DFT (PBEsol) run on cinnabar-type HgSe in P3221, on the lattice of HgS finished: orientationally averaged effective hole mass (harmonic average) = 0.564 m_0 [experiment: unstrained HgSe (zinc blende, F-43m): hole mass 0.78 m_e]